Computed values

| Compound | Symmetry | Case | Functional | Result |
|---|---|---|---|---|
| Zn5Sn2Si3N10 | I-4 | - | r²SCAN+rVV10 | mass density 5.76 g/cm³; decomposition energy (negative if stable) 32 meV per atom; atomisation energy per atom 4.53 eV atom⁻¹ |
| Sb2SiO5 | P2_1/c | - | r²SCAN+rVV10 | self-trapping energy for holes 0.40 eV; hole polaron level above the VBM 1.45 eV |
| BaSbTe2F | P2_1/m | - | vdW-DF3-opt2 | calculated E_g^dir 0.27 eV |
| (1 0 0)-oriented tetragonal dimolybdenum nitride surface | - | slab: large | RPBE | RPBE adsorption energy of H -0.62 eV; RPBE adsorption energy of N -1.44 eV; RPBE adsorption energy difference E_ads(H) − E_ads(N) 0.82 eV |
| (10-12)-oriented ordered Sc1.5In0.5N surface | P6_3/mmc | - | r2SCAN | E_vac − E_F 3.2 eV |
| Pb15PtS32 | C2 | non-spin-polarized | HSE06 | mass density 6.23 g/cm³ |
| KTiO(OH)3 | P2_13 | - | HSE06 | calculated bandgap energy 6.4 eV |
| (0 2 1)-oriented PtGe2O6 surface | Pbcn | - | r2SCAN | surface energy γ 1.5 J/m² |
| MnAl31O47F | P1 | - | r2SCAN | shear elastic modulus 153 GPa; modulus of elasticity in tension 380 GPa |
| TiSbTe | P4/nmm | - | r2SCAN | bulk modulus B 73 GPa |
| trisodium arsenide | P6_3cm | - | HSE06 | calculated bandgap energy 0.8 eV |
| AcPt3 | Pm-3m | - | r2SCAN | mass density 16.97 g/cm³; decomposition energy (negative if stable) 249 meV per atom; atomisation energy per atom 5.89 eV atom⁻¹; N(E_F) 0.57 per eV per atom |